Calculated properties

We ran ωB97M-V//r²SCAN+rVV10 on the etch step (*Si)2(*SiH)SiF + HF(g) + HF(g) → (*Si)2SiF2 + *SiH2 + HF(g) (HF breaking the Si-Si dimer bond, with a second HF as the proton's relay) on Si(100)-(2×1):H with one H on each dimer atom (1.18 nm² surface cell) (remark: r2SCAN+rVV10 missed its lab check on barriers) and found that its reaction barrier with respect to the adsorbed reactant is 1.64 eV and its transition state energy with respect to the separated reactants is 0.97 eV.

We ran HSE06-D3(BJ)//r²SCAN+rVV10 on the ligand transfer F* + BCl3 → Cl* + BFCl2, which hands Cl to a top Si atom (originally bonded to 3 O and 1 F) on F-covered α-cristobalite SiO2(101), 4.9 F per nm² (1.63 nm² surface cell) (remark: r2SCAN+rVV10 missed its lab check on barriers) and found that its reaction barrier with respect to the adsorbed reactant is 1.44 eV, its transition state energy with respect to the separated reactants is 1.08 eV, its E_TS − E_products(ads) is 1.53 eV and its overall barrier height with desorption, max(E_j − E_i) for state j after state i is 1.44 eV.